DFT results

crystal & method & d$_{reactant}$(La-C), leaving ligand [Å] & total WMBO to the leaving ligand & relaxed force constant (1/compliance constant) of the scissile bond [N/m] & net Bader charge on the leaving group in the reactant [e] & electronic dissociation energy to frozen fragments [kJ mol⁻¹] \\
\hline
gas-phase reaction La(iBu)Cl2 → LaCl2 + iBu & PBE0-D3(BJ) & 2.412 & 0.84 & 137 & -0.52 & 314 \\
gas-phase reaction LaCp3(CO) → LaCp3 + CO & PBE0-D3(BJ) & 2.726 & 0.40 & 42 & -0.04 & 48 \\